Simulation summary

Formula & System & Theory & Remark & Electric quadrupole coupling constant C_Q of the O-17 nucleus [MHz] \\
\hline
InGaZnO$_4$ (amorphous, low density, 4.75 g/cm³) & O atom (bonded to 1 In, 1 Ga and 1 Zn; 2.70 Å from the defect) at an O vacancy holding one H (charge +1; as H on metal; the missing O was bonded to 1 In, 1 Ga and 1 Zn; nearest metals In at 2.0 Å, Zn at 2.0 Å, Ga at 3.4 Å, In at 3.6 Å and Zn at 4.1 Å) & HSE06 on r2SCAN geometries & such values missed their lab check; a learned potential made the glass & 5.30 \\